First-principles data

| formula | symmetry | method | result |
|---|---|---|---|
| rhombohedral Na4Pa3TaN8 | R-3m, rhombohedral | r2SCAN shifted to the HSE06 gap | refractive index at 589 nm (across c) 2.79; refractive index at 589 nm (along c) 2.23 |
| Sr5Al2Sb6 | Pnma | r2SCAN+rVV10 shifted to the HSE06 gap | refractive index at 589 nm (along a) 4.12; refractive index at 589 nm (along b) 3.84; refractive index at 589 nm (along c) 4.60 |